At the r2SCAN+rVV10 level, Ca3Sb4 (space group Cmcm) shows a reflectivity for light of wavelength 450 nm of 52 %, a reflectivity for light of wavelength 550 nm of 53 %, a reflectivity for light of wavelength 633 nm of 51 % and a reflectivity for light of wavelength 650 nm of 50 %. According to r2SCAN, MnCo2 (space group I4/mmm) has a μ_0M_s of 2.35 T and a spin polarization at E_F of -23 %. At the r2SCAN level, RbSnSe2S (space group P-1) shows a r²SCAN bandgap excluding SOC of 1.22 eV. At the r2SCAN level, Ta5Mo4Pt (space group P4/mmm) shows a reflectivity for light of wavelength 450 nm of 52 %, a reflectivity for light of wavelength 550 nm of 56 %, a reflectivity for light of wavelength 633 nm of 60 % and a reflectivity for light of wavelength 650 nm of 61 %. According to r2SCAN, Ti3Mo2Ir (space group Cmmm) has a bulk modulus K of 205 GPa. According to r2SCAN, Na2Hf2ZrS6 (space group C2/m) has a mean atomic volume of 21.3 Å³/atom. At the r2SCAN level, Cu6SnWS8 (space group P-4m2) shows a ħω_p of 0.23 eV, a Fermi-surface rms average of v_F of 1.41 ×10⁵ m/s, a minimum plasma frequency of 0.22 eV and a maximum Drude plasma frequency of 0.23 eV. At the r2SCAN level, SrCaPd2Sn4 (space group Amm2) shows a wavelength of the reflectance dip of 670 nm and a dip reflectance of 47 %. According to r2SCAN+rVV10, TiGeSe4 (space group Cmc21) has a B/G ratio of 1.43, a P-wave velocity V_P of 3.47 km/s, a v_t of 2.09 km/s, a Debye velocity of 2.31 km/s, a Debye temperature (Θ_D) of 242 K and a minimum lattice thermal conductivity of 0.53 W m-1 K-1. According to r2SCAN, CaSc2GaO (space group P4/mmm) has an average net Bader charge per Ca atom of 1.25 e, an average net Bader charge per Sc atom of 1.35 e, an average net Bader charge per Ga atom of -2.38 e and an average net Bader charge per O atom of -1.58 e. At the r2SCAN+rVV10 level, Y6NiTe5 (space group C2/m) shows a DOS(E_F) (with SOC) of 0.27 per eV per atom. At the r2SCAN level, Y4NiRh (space group C2/c) shows a width of the photon-energy range with hyperbolic dispersion of 0.00 eV and a ⟨ε_2^inter⟩ (800–2500 nm) of 36. According to r2SCAN, CaNiSn2 (space group Cmcm) has a bulk modulus K of 64 GPa. At the r2SCAN level, RhPd15Cu4 (space group P4/mmm) shows an average net Bader charge per Rh atom of 0.14 e, an average net Bader charge per Pd atom of -0.09 e and an average net Bader charge per Cu atom of 0.31 e. At the r2SCAN level, Ca2HfRh4As3 (space group P-4m2) shows a DOS(E_F) (with SOC) of 0.39 per eV per atom. At the r2SCAN+rVV10 shifted to the HSE06 gap level, C14H13ClO4 (space group P-1) shows an optical absorption edge at 1 μm⁻¹ (direct transitions only) of 3.87 eV, a calculated excess of the optical onset over the energy gap of 0.07 eV, an optical absorption edge at 10 μm⁻¹ (direct transitions only) of 4.39 eV, a linear absorption coefficient (direct transitions, 589 nm) of 0.00 per μm and a maximum theoretical PV efficiency for a 0.5-micrometer-thick absorber (direct absorption only) of 0.1 %.